1. Pd2AuZn9 (space group P4/mmm): DFT-r2SCAN formation energy -0.28 eV/atom
2. MnV<sub>5</sub>(PO<sub>4</sub>)<sub>6</sub> (space group P1, No. 1): r²SCAN+U elastic constant (C45) -0.7 GPa, elastic constant (C46) -7.0 GPa, elastic constant (C56) 6.7 GPa
3. intermetallic TiVCrFe (space group P4mm, No. 99): DFT-r2SCAN mean Bader charge (Ti) 1.09 e, mean Bader charge (V) 0.60 e, mean Bader charge (Cr) -0.63 e, mean Bader charge (Fe) -1.07 e
4. ScTi2NiIr2Al3 (space group Amm2): DFT-r2SCAN bulk modulus 166 GPa
5. Hf<sub>6</sub>ON<sub>2</sub> (space group P-31m, No. 162): DFT-r2SCAN mean Bader basin volume (Hf) 17.4 Å³, mean Bader basin volume (O) 10.3 Å³, mean Bader basin volume (N) 11.5 Å³
6. barium manganese ruthenium oxide BaMnRuO<sub>6</sub> (space group P312, No. 149): r²SCAN+U mean electron effective mass 1.50 m_e
7. niobium rhodium arsenide NbRhAs (space group Pnma, No. 62): DFT-r2SCAN resistivity times mean free path along worst axis 20.2 ×10⁻¹⁶ Ω m²
8. intermetallic HfZrCoNi (space group F-43m, No. 216): DFT-r2SCAN colour CIELAB (L*) 74, colour CIELAB (a*) 2, colour CIELAB (b*) 6, colour CIELAB (C*) 6